First-principles data

We ran r²SCAN+rVV10 on Ge_B (site 2 of 3) in GaAl2B3N6 [P3m1, trigonal] (1 in 12) (remark: doubtful: the moment doesn't fit the electron count, so bands are partly filled on this k-mesh) and found that its net μ_spin per cell is 0.520 μ_B and its highest spin magnetic moment among all atomic sites is 0.056 μ_B.